First-principles data

compound  functional  Zn-C bond length to the leaving ligand in the reactant [angstrom]  total Mayer-Wiberg bond order to the leaving ligand  relaxed force constant of the dissociating bond [N/m]  net charge on the dissociating ligand in the undissociated reactant from Bader analysis [e]  electronic bond dissociation energy without fragment relaxation [kJ mol⁻¹]
gas-phase reaction ZnMe → Zn + Me  PBE0-D3(BJ)  2.005  0.64  138  -0.32  107